Computed values

Within r2SCAN+rVV10, a slab model of the tetragonal ZrO₂ (101) surface (P42/nmc, free-standing, 6 cation layers) (indexing cell 3.6 × 3.6 × 5.2 Å, 1×2 surface supercell, bare faces, 2 Al-for-Zr and 1 O vacancy per 91 Å² cell, dopants in the second cation layer from the surface) (remark: not checked against measurements; includes a move of the O vacancy to the surface) is found to have an Al incorporation energy with corundum as the source and monoclinic ZrO₂ as the sink of 0.543 eV per Al and a dopant-induced shift in the vacuum-level step ΔE_vac (dopant side minus far side) of -0.53 eV.
Within LDA on r2SCAN+rVV10 geometries, a free-standing (010) slab of polar orthorhombic (Pca21) HfO₂ with 6 cation layers (polar axis c, 2×1 cell, bare, doped with 1 Al for Hf and 1 interstitial H per 53 Å² cell, dopants in the middle layers) (remark: not checked against measurements) is found to have an energy of solution of aluminum from corundum and H₂O, forming monoclinic HfO₂ of 0.197 eV per Al.